DFT results

SrBi2F11 (Ibam)
functional: r2SCAN
real part of the relative permittivity at 633 nm: 2.0
absorptive part ε<sub>2</sub> of the complex permittivity for 633 nm light: 0.04

Ca<sub>3</sub>MgCu<sub>3</sub> (Cmcm, no. 63)
functional: r2SCAN
real part of the relative permittivity at 633 nm: -13
absorptive part ε<sub>2</sub> of the complex permittivity for 633 nm light: 8.2

Zr<sub>4</sub>Os<sub>2</sub>C (Fd-3m, no. 227)
functional: r2SCAN
real part of the relative permittivity at 633 nm: -2.0
absorptive part ε<sub>2</sub> of the complex permittivity for 633 nm light: 27

La<sub>2</sub>Au<sub>3</sub>GaGe<sub>4</sub> (P-4m2, no. 115)
functional: r2SCAN
real part of the relative permittivity at 633 nm: -1.6
absorptive part ε<sub>2</sub> of the complex permittivity for 633 nm light: 24

Mn<sub>5</sub>Ga<sub>2</sub>Si (I4/mmm, no. 139)
functional: r2SCAN
real part of the relative permittivity at 633 nm: 5.2
absorptive part ε<sub>2</sub> of the complex permittivity for 633 nm light: 21

Ca<sub>2</sub>Ni<sub>4</sub>SnAs<sub>3</sub> (P-4m2, no. 115)
functional: r2SCAN
real part of the relative permittivity at 633 nm: -3.1
absorptive part ε<sub>2</sub> of the complex permittivity for 633 nm light: 9.7

Pd<sub>2</sub>Pt<sub>3</sub>Sn<sub>2</sub> (C2/m, no. 12)
functional: r2SCAN
real part of the relative permittivity at 633 nm: -4.8
absorptive part ε<sub>2</sub> of the complex permittivity for 633 nm light: 19

HfTiSnC (P-6m2)
functional: r2SCAN
real part of the relative permittivity at 633 nm: 4.9
absorptive part ε<sub>2</sub> of the complex permittivity for 633 nm light: 17